[r2SCAN+rVV10] dicalcium cuprate (space group Immm, No. 71): heat of formation = -2.47 eV per atom
[PBE] RhAsO (space group P212121): heat of formation = -0.55 eV per atom
[r2SCAN] Heusler LuNi2Sn (space group Fm-3m): heat of formation = -0.48 eV per atom
[r2SCAN] AgCdVO₄ (space group Fdd2, No. 43): heat of formation = -1.72 eV per atom
[PBE] SrCu₂SiSe₄ (space group I222, No. 23): heat of formation = -0.72 eV per atom
[optB86b-vdW] InSnCl₃ (space group R3̄, No. 148): heat of formation = -1.10 eV per atom
[r2SCAN] Cu3Au-type ScIr₃: heat of formation = -0.66 eV per atom
[HSE06] Rb₂TlAgF₆ (space group Fm3̄m, No. 225): heat of formation = -2.15 eV per atom
[r2SCAN] Na2RuPdAs2 (space group P4/nmm): heat of formation = -0.47 eV per atom
[r2SCAN] RhPS (space group P2₁3, No. 198): heat of formation = -0.85 eV per atom
[r2SCAN] Rb3(CN)(N3)Br (space group P1): heat of formation = -0.63 eV per atom
[r2SCAN+rVV10] La₂SiBr₂ (space group C2/m, No. 12): heat of formation = -1.59 eV per atom
[r2SCAN+rVV10] CrSb₂S₄I (space group C2/m, No. 12): heat of formation = -0.54 eV per atom
[r2SCAN] H₂B₂P₂O₇ (space group C2, No. 5): heat of formation = -1.99 eV per atom
[r2SCAN+rVV10] RbCuTe (space group P63/mmc): heat of formation = -0.68 eV per atom
[r2SCAN] Pr₄Sc₅Rh₇O₂₄ (space group P2₁/c, No. 14): heat of formation = -2.49 eV per atom
[r2SCAN] CeThO₄ (space group P4/mmm, No. 123): heat of formation = -3.95 eV per atom
[r2SCAN+rVV10] Cs2AgSbI6 (space group R-3): heat of formation = -0.95 eV per atom
[r2SCAN] Th₃Mg₂Si₃ (space group P6₃/mcm, No. 193): heat of formation = -0.41 eV per atom
[r2SCAN] Na2O2 (space group P63/mmc): heat of formation = -1.18 eV per atom; vs observed: Na2O2 (P-62m): formation enthalpy = -505 kJ/mol (298 K)
[r2SCAN] Tm₃ScTe₆ (space group Fdd2, No. 43): heat of formation = -1.59 eV per atom
[r2SCAN+rVV10] Na2CaHg (space group P4mm): heat of formation = -0.25 eV per atom
[LDA] calcium chloride (space group Fd3̄m, No. 227): heat of formation = -2.60 eV per atom; vs observed: CaCl2 (Pnnm): formation enthalpy = -795.4 kJ/mol, or -2.748 eV/atom (298 K)
[vdW-DF-cx] BiBrF₂ (space group R3m, No. 160): heat of formation = -1.83 eV per atom